amorphous Al₂O₃ film surface carrying 7.2 fluorine atoms per nm², reaction Al(OCH3)2* + F* → Al vacancy + AlF(OCH3)2(g) at a top Al atom (originally bonded to 2 O and 2 F), 1.11 nm² cell
functional: rev-vdW-DF2//r2SCAN+rVV10
remark: not checked against measurements; one patch of a glass that a learned potential made; the surface is metastable, as it has a lower form
desorption energy of the etch product: 3.16 eV

Ta (tantalum) in Im3̄m, under a constant hydrostatic pressure of 4 GPa, in shear on (112) along [-1-11], other stresses relaxed, stress and strain counted from the hydrostatic state
functional: r²SCAN
volume change (at 1.4% shear strain): 0.0 %
volume change (at 3.5% shear strain): 0.1 %
volume change (at 7% shear strain): 0.2 %
volume change (at 10.5% shear strain): 0.3 %
volume change (at 14% shear strain): 0.5 %

amorphous SiO2 with 4.1 OH per nm², reaction O-[C6H15Si]* + MoCl5 → O-MoCl4* + [C6H15Si]Cl at a full inhibitor layer of (tert-butyl)(dimethylamino)dimethylsilane (bound by SiMe2(tBu)(NMe2) + H* → SiC6H15* + C2H7N; 2.1 per nm²), 1.45 nm² cell
functional: rev-vdW-DF2//r2SCAN+rVV10
remark: not checked against measurements; one patch of a glass that a learned potential made; the slab has a lower form
reaction energy (from the separated reactants to the adsorbed products): 1.39 eV
reaction energy (from the separated reactants to the separated products): 0.25 eV

cyclo[CH(SiI₃)CHCHCHCH]* -> cyclo[CH(SiI₂)CHCHCHCH]* + I* on Si-terminated TaSi₂(101̄2)
functional: rev-vdW-DF2
remark: this method missed its lab check
activation barrier from the adsorbed reactant: 0.84 eV
energy of the transition state relative to the gas-phase reactant: -0.63 eV

a-InGaZnO₄, O atom (bonded to 2 In and 1 Ga; 3.16 Å from the defect) at an O vacancy (charge +2; the missing O was bonded to 2 In, 1 Ga and 1 Zn; nearest metals In at 2.3 Å, In at 2.3 Å, Zn at 2.5 Å, Ga at 2.9 Å and Ga at 3.2 Å)
functional: LAK on r2SCAN geometries
remark: such values missed their lab check; a learned potential made the glass
quadrupole coupling C_Q of ¹⁷O: 4.82 MHz

gaseous W(OtBu)5
functional: ωB97M-V//PBE0-D3(BJ)
ground-state spin multiplicity: 2

Si₂N₂O layer on Si(001), Si dangling bond (backed by three Si, a centre of the Pb family) near the interface, 0.8 Å into the Si from interface 1, total charge 0, reaction: Si-H + H′2 → Si-H′ + HH′
functional: r2SCAN+rVV10
remark: one path at one site in one model; the same calculation in HSE06 missed its lab check
forward barrier: 2.37 eV
reverse barrier: 2.47 eV
reaction energy (final less initial state): -0.10 eV

the reaction CH3CHCH2* → CH3CCH2* + H* on Cu(111)
functional: RPBE//rev-vdW-DF2
remark: not checked against measurements
reaction energy (each species adsorbed separately): 0.98 eV

gas-phase silyl group transfer between WO₂Cl₂ and SiH₄ producing WO₂(SiH₃)Cl and HCl
functional: transition-state theory with Eckart tunneling on PBE0-D3(BJ)//ωB97X-D3(BJ)
remark: not checked against measurements
log10 of the rate constant in cm³ molecule⁻¹ s⁻¹ (100 °C, high-pressure limit): -34.2
log10 of the rate constant in cm³ molecule⁻¹ s⁻¹ (200 °C, high-pressure limit): -29.6
log10 of the rate constant in cm³ molecule⁻¹ s⁻¹ (300 °C, high-pressure limit): -26.6
log10 of the rate constant in cm³ molecule⁻¹ s⁻¹ (400 °C, high-pressure limit): -24.4

amorphous oxide of In and Zn in the atomic ratio 1:1, In atom (neighbours O at 2.15, 2.16, 2.20, 2.25, 2.25 and 2.27 Å; nearest metal Zn at 3.02 Å; 3.97 Å from the defect) at interstitial H (charge 0; as H on metal; nearest metals Zn at 1.6 Å, Zn at 1.9 Å, In at 2.4 Å, Zn at 3.1 Å and Zn at 3.2 Å)
functional: HSE06 on r2SCAN geometries
remark: a learned potential made the glass; the structure isn't a minimum in HSE06; this method's Ga and In couplings were 30 to 70% too small in two measured radicals; the isotropic part lacks core polarization; this form is never the stable one in HSE06
isotropic ¹¹⁵In hyperfine coupling: -51.2 MHz
principal ¹¹⁵In hyperfine value (smallest in size): -49.9 MHz
principal ¹¹⁵In hyperfine value (middle in size): -51.5 MHz
principal ¹¹⁵In hyperfine value (largest in size): -52.1 MHz

amorphous oxide of Ga and Zn in the atomic ratio 1:5, H atom (neighbours Zn at 1.66 Å (which has 3 O), Zn at 1.72 Å (3 O); nearest O at 2.69 and 2.71 Å) at an O vacancy holding one H (charge 0; as H on metal; the missing O was bonded to 5 Zn; nearest metals Zn at 2.0 Å, Zn at 2.2 Å, Zn at 2.2 Å, Zn at 2.4 Å and Zn at 2.4 Å)
functional: HSE06 on r2SCAN geometries
remark: a learned potential made the glass; it may ionize in a larger cell; this form is never the stable one in HSE06
net s spin on the atom (in its PAW sphere): 0.011 electrons

solid Ga(acac)(Me)2, molecular crystal, space group P-1, 2 formula units per primitive cell, hypothetical packing copied from the In analogue
functional: r2SCAN-D4//rev-vdW-DF2
remark: the same calculation in rev-vdW-DF2 missed its lab check on differences between like compounds
static sublimation energy (no vibrations): 78.7 kJ/mol
sublimation enthalpy at 298 K: 73.0 kJ/mol
D4 dispersion part of the static sublimation energy: 47.4 kJ/mol